Within r2SCAN+SOC, V2MoCu (P4/mmm) is found to have a volume of 13 Å^3/atom.